Calculated properties

crystal; space group; functional; result
tetragonal intermetallic WCoPt14; P4/mmm, no. 123; r²SCAN; magnitude of the Co spin magnetic moment with spin-orbit coupling 2.32 Bohr magnetons
Na3USn2Se6; C2/m; r2SCAN+rVV10; magnitude of the U spin magnetic moment with spin-orbit coupling 1.26 Bohr magnetons
monoclinic scandium hafnium cobalt silicide ScHfCoSi2; C2/m, no. 12; r²SCAN; "magnitude of the Co spin magnetic moment with spin-orbit coupling 0.63 Bohr magnetons; total spin moment (SOC included) 0.52 μB per formula unit"
orthorhombic AuCrGeSe3; Cmcm, no. 63; r²SCAN; magnitude of the Cr spin magnetic moment with spin-orbit coupling 2.93 Bohr magnetons
Na5Np3O12; P-62m; r²SCAN; magnitude of the Np spin magnetic moment with spin-orbit coupling 0.55 Bohr magnetons
monoclinic rubidium iron protactinium oxide RbFePaO5; C2/c, no. 15; r2SCAN+U; magnitude of the Fe spin magnetic moment with spin-orbit coupling 3.19 Bohr magnetons
CsScPuBr6; P312; r2SCAN+U; "magnitude of the Sc spin magnetic moment with spin-orbit coupling 0.31 Bohr magnetons; magnitude of the Pu spin magnetic moment with spin-orbit coupling 5.10 Bohr magnetons; total spin moment (SOC included) 5.86 μB per formula unit"
rhombohedral cobalt chromium telluride Co2CrTe6; R3, no. 146; r²SCAN; magnitude of the Cr spin magnetic moment with spin-orbit coupling 2.98 Bohr magnetons